LaRhGa2 (space group P2_1/m, No. 11) by r2SCAN → unscreened plasma energy of free electrons 3.92 eV, least unscreened plasma energy over polarisations 3.81 eV, lowest plasmon 13.73 eV, plasmonic quality −ε1/ε2 at 633 nm 0.01, sunlight absorbed by an opaque piece 43 %, daylight through a 10 nm film 24 %
MgIrSn4 (space group I4/mcm, No. 140) by r2SCAN → unscreened plasma energy of free electrons 3.98 eV, least unscreened plasma energy over polarisations 2.83 eV, lowest plasmon 14.56 eV, sunlight absorbed by an opaque piece 39 %, daylight through a 10 nm film 18 %, width of hyperbolic range 0.00 eV
Ti2Ru4Ga3 (space group P-3m1, No. 164) by r2SCAN → unscreened plasma energy of free electrons 2.67 eV, least unscreened plasma energy over polarisations 2.61 eV, lowest plasmon 19.57 eV, sunlight absorbed by an opaque piece 45 %, daylight through a 10 nm film 11 %, width of hyperbolic range 0.00 eV
Sc2Rh5SnB2 (space group P4/mbm, No. 127) by r2SCAN → unscreened plasma energy of free electrons 3.18 eV, least unscreened plasma energy over polarisations 1.40 eV, lowest plasmon 13.24 eV, sunlight absorbed by an opaque piece 47 %, daylight through a 10 nm film 24 %, width of hyperbolic range 0.00 eV
La4Pd5Pt2 (space group P2/m, No. 10) by r2SCAN → unscreened plasma energy of free electrons 2.86 eV, least unscreened plasma energy over polarisations 2.64 eV, lowest plasmon 10.71 eV, sunlight absorbed by an opaque piece 50 %, daylight through a 10 nm film 29 %, width of hyperbolic range 0.00 eV
LaNi2P4 (space group I4/mmm) by r2SCAN → unscreened plasma energy of free electrons 3.37 eV, least unscreened plasma energy over polarisations 2.66 eV, lowest plasmon 15.82 eV, sunlight absorbed by an opaque piece 52 %, daylight through a 10 nm film 28 %, width of hyperbolic range 0.00 eV
Mg2ZnSi (space group Amm2, No. 38) by r2SCAN → unscreened plasma energy of free electrons 5.79 eV, least unscreened plasma energy over polarisations 4.89 eV, lowest plasmon 13.48 eV, sunlight absorbed by an opaque piece 43 %, daylight through a 10 nm film 17 %, width of hyperbolic range 0.00 eV
UMo13P9 (space group P-6m2, No. 187) by r2SCAN → unscreened plasma energy of free electrons 2.25 eV, least unscreened plasma energy over polarisations 1.72 eV, sunlight absorbed by an opaque piece 40 %, daylight through a 10 nm film 20 %, mean interband ε2 from 800 to 2500 nm 57